r2SCAN gives ScTiRu₆B [P4/nmm] a cell volume per atom of 13.8 Å³/atom.

HSE06+D3 predicts that monoclinic benzene (C₆H₆) [P2₁/c] ((001) biaxial strain, ε = -3%) has a computed energy band gap of 5.37 eV.

r2SCAN gives Ni2BiSbAs2 [P21] a ΔH_f of -0.14 eV per atom.

PBEsol predicts that Ti₃Mo₁₃ [Amm2] has a cell volume per atom of 15.3 Å³/atom.

OFR2 gives Co₂In [P6₃/mmc] a net spin moment of 0.87 μB per atom.

HISS predicts that HgVS₂ [Pmc2₁] (opposite spins on successive (100) layers) has a computed energy band gap of 0.00 eV.

PBEsol gives Mn₄Fe₂PbGa [P4̄m2] (remark: not the ground state; doubtful: the cells may be in different spin or electronic states, so their differences needn't come from the stated change) a ρ_calc of 9.974 g/cm^3, a mean nearest-neighbour distance of 2.528 Å, a unit-cell edge length a of 3.778 Å, a unit-cell parameter c of 7.097 Å and an avg. NN distance at the Ga site (8 neighbors) of 2.481 Å.

MACE-MPA-0 (machine-learned potential) predicts that Ir₈Si [I4/mmm] (fixed Ni₈Si cell) has an incompressibility of 1276 GPa.

SCAN predicts that Mg4RhAu [Cmmm] has a ΔH_f of -0.54 eV per atom.

r2SCAN gives Ge₃SeTe₂ [Pmmn] (uniaxially strained by +1.2% along [100]) a longest Te–X distance (X = first-shell neighbor) of 3.140 Å and a mean ε_trans of -0.183 %.

LDA+SOC predicts that β-oxygen has a net spin moment of 1.00 μB per atom.

WC gives FeCo₄Pt [F4̄3m] an electronic DOS in a window of about ±0.2 eV centered on the Fermi energy of 1.317 states/eV per atom, a DOS spin polarization near E_F of -78.85 % and a largest atomic spin magnetic moment of 2.858 μB.